DFT results

* anosovite-type tantalum(V) nitride, Be_Ta center, Wyckoff position 8f, coordinated by 6 N at 2.09 Å on average: HSE06 (remark: this charge state isn't settled) distance from the Be atom to its nearest neighbour, N (charge +1) 1.73 Å, displacement of the Be atom from the lattice site (charge +1) 0.62 Å, distance from the Be atom to its nearest neighbour, N (charge -3) 1.64 Å, displacement of the Be atom from the lattice site (charge -3) 0.80 Å